quartz-type germanium(IV) oxide
functional: DFT-PBE
relative energy E_rel (reference: Pbcn structure): -44.41 meV/atom

ordered Mo₀.₂₅W₀.₇₅Se₂, isolated sheet, strained +1% along both in-plane axes
functional: GFN1-xTB (tight binding)
strain energy Es: 2.210 meV/atom
average in-plane stress σ2D (+ tensile, − compressive): 1.106 N/m